compound	symmetry	experiment	method	remark	result
Li2CdSiSe4	I-42m	-	PET-OMAD-S (machine-learned potential)	-	elastic stiffness constant C44 15.60 GPa; Hill-averaged Poisson ratio 0.321; vL (polycrystal) 3.689 km s⁻¹; vt (polycrystal) 1.895 km s⁻¹; θD^el 220.9 K
γ-H4NBr	-	-	LDA	-	elastic stiffness constant C44 14.45 GPa; Hill-averaged Poisson ratio 0.238
Hf2SeTe3	P-3m1	-	r²SCAN+D3(BJ)	-	elastic stiffness constant C44 11.34 GPa; Hill-averaged Poisson ratio 0.206
Mg2AgInS4	I-42m, no. 121	-	PET-OMat-S (machine-learned potential)	-	elastic stiffness constant C44 24.44 GPa; Hill-averaged Poisson ratio 0.353
ZrMoN	P4/nmm	-	PET-OMAD-S (machine-learned potential)	-	elastic stiffness constant C44 119.9 GPa; Hill-averaged Poisson ratio 0.270; vL (polycrystal) 7.065 km s⁻¹; vt (polycrystal) 3.965 km s⁻¹; θD^el 556.9 K
PbSe	P63/mmc, no. 194	PbSe (Fm-3m): Poisson's ratio = 0.27 (polycrystal, PECS sintered), transverse speed of sound = 1750 m/s (300 K, ultrasonic pulse-echo), Debye temperature = 156 K (0 K); PbSe (NaCl type, Fm-3m): longitudinal speed of sound = 3220 m/s	PBEsol	-	elastic stiffness constant C44 40.06 GPa; Hill-averaged Poisson ratio 0.303; vL (polycrystal) 3.178 km s⁻¹; vt (polycrystal) 1.691 km s⁻¹; θD^el 183.5 K
TaNbN	P-3m1, no. 164	-	MACE-MPA-0 (machine-learned potential)	-	elastic stiffness constant C44 47.66 GPa; Hill-averaged Poisson ratio 0.381; vL (polycrystal) 5.621 km s⁻¹; vt (polycrystal) 2.462 km s⁻¹; θD^el 348.7 K
Sc4Y4As4BiSb3	R3m, no. 160	-	PET-OMat-S (machine-learned potential)	-	elastic stiffness constant C44 51.60 GPa; max. Γ phonon freq. (computed cell) 227.2 cm-1; enthalpy of mixing ΔH_mix from the R3m end members ScYAsSb and ScYAsBi 1.370 meV atom⁻¹; Hill-averaged Poisson ratio 0.272; vL (polycrystal) 4.469 km s⁻¹; vt (polycrystal) 2.500 km s⁻¹
V4Al3	I4/mmm, no. 139	-	SevenNet-l3i5 (machine-learned potential)	-	elastic stiffness constant C44 43.81 GPa; Hill-averaged Poisson ratio 0.361; vL (polycrystal) 6.041 km s⁻¹; vt (polycrystal) 2.815 km s⁻¹; θD^el 389.1 K
AgCu4Al2	I4/mmm	-	PET-OMat-S (machine-learned potential)	-	elastic stiffness constant C44 82.68 GPa; Hill-averaged Poisson ratio 0.358
Ag7Cu3	P4/mmm, no. 123	-	EAM (force field)	-	elastic stiffness constant C44 53.92 GPa; Hill-averaged Poisson ratio 0.375; vL (polycrystal) 3.892 km s⁻¹; vt (polycrystal) 1.740 km s⁻¹; θD^el 234.6 K
Cd2HgSe2Te	P3m1, no. 156	-	Stillinger-Weber (force field)	-	elastic stiffness constant C44 21.08 GPa; Hill-averaged Poisson ratio 0.296; vL (polycrystal) 3.436 km s⁻¹; vt (polycrystal) 1.850 km s⁻¹; θD^el 198.8 K
Sc3RuPt2	P4/mmm	-	PET-OMAD-S (machine-learned potential)	-	elastic stiffness constant C44 60.13 GPa; Hill-averaged Poisson ratio 0.327; vL (polycrystal) 4.549 km s⁻¹; vt (polycrystal) 2.307 km s⁻¹; θD^el 301.1 K
Ba2MgF6	P-3m1, no. 164	-	SevenNet-0 (machine-learned potential)	-	elastic stiffness constant C44 31.93 GPa; Hill-averaged Poisson ratio 0.304; vL (polycrystal) 4.680 km s⁻¹; vt (polycrystal) 2.482 km s⁻¹; θD^el 334.7 K
Au7Ag2	P-31m	-	SevenNet-l3i5 (machine-learned potential)	-	elastic stiffness constant C44 9.79 GPa; Hill-averaged Poisson ratio 0.445; vL (polycrystal) 2.964 km s⁻¹; vt (polycrystal) 0.934 km s⁻¹; θD^el 120.6 K
CaCuO2	Cmmm, no. 65	-	SevenNet-0 (machine-learned potential)	-	elastic stiffness constant C44 31.00 GPa; Hill-averaged Poisson ratio 0.282; vL (polycrystal) 6.388 km s⁻¹; vt (polycrystal) 3.519 km s⁻¹; θD^el 509.9 K
Hf2Zr3N4	P-3m1, no. 164	-	SevenNet-l3i5 (machine-learned potential)	doubtful: the cell is unstable against strain in DFT	elastic stiffness constant C44 91.97 GPa; Hill-averaged Poisson ratio 0.306; vL (polycrystal) 6.059 km s⁻¹; vt (polycrystal) 3.201 km s⁻¹; θD^el 448.8 K
Ni3CuAl3	R3m, no. 160	-	PET-OMat-S (machine-learned potential)	-	elastic stiffness constant C44 58.47 GPa; Hill-averaged Poisson ratio 0.318; vL (polycrystal) 5.801 km s⁻¹; vt (polycrystal) 2.998 km s⁻¹; θD^el 427.6 K
Ir3NiB3	R-3, no. 148	-	PET-OMat-S (machine-learned potential)	-	elastic stiffness constant C44 100.9 GPa; Hill-averaged Poisson ratio 0.358
Ca2Mg3Pd	R-3m	-	PET-OMat-S (machine-learned potential)	-	elastic stiffness constant C44 21.04 GPa; Hill-averaged Poisson ratio 0.289
Fe4PtNi3	R3m, no. 160	-	EAM (force field)	-	elastic stiffness constant C44 41.83 GPa; Hill-averaged Poisson ratio 0.359; vL (polycrystal) 4.437 km s⁻¹; vt (polycrystal) 2.081 km s⁻¹; θD^el 307.1 K
Sc3Rh2Ag	P4/mmm, no. 123	-	PBEsol	-	elastic stiffness constant C44 51.19 GPa; Hill-averaged Poisson ratio 0.346; vL (polycrystal) 4.951 km s⁻¹; vt (polycrystal) 2.399 km s⁻¹; θD^el 310.6 K
MgBeSn2As4	I-4, no. 82	-	PET-MAD-S 1.6 (machine-learned potential)	-	elastic stiffness constant C44 41.47 GPa; Hill-averaged Poisson ratio 0.269; vL (polycrystal) 4.552 km s⁻¹; vt (polycrystal) 2.558 km s⁻¹; θD^el 290.2 K
Y2Cu2Te	P-6m2	-	SevenNet-0 (machine-learned potential)	-	elastic stiffness constant C44 30.66 GPa; Hill-averaged Poisson ratio 0.334